DFT results

- Cu2SrSnSe4 (space group I-42m), at 6 GPa: HSE calculated bandgap energy 0.64 eV
- C10H10Cl4N2Pt (space group C2/m): HISS calculated bandgap energy 2.52 eV